{"compound": "InGaZnO4", "space_group": "P2/m", "system": "vacancy–N complex (V_O–N_O), Ga and Zn ordered in rows, charge -1, on the O site with 2 Ga at 1.88 to 2.15 Å and 2 Zn at 1.97 Å and the O site with 2 Ga at 1.90 Å and 2 Zn at 1.99 to 2.34 Å, atom: Ga with 1 N at 1.86 Å and 3 O at 1.86 to 1.89 Å, 1.9 Å from the defect", "method": "PBEsol ΔSCF on r²SCAN geometries", "remark": "such values missed their lab check, which had only other elements", "Ga 2p XPS chemical shift relative to the defect-free host [eV]": -0.68}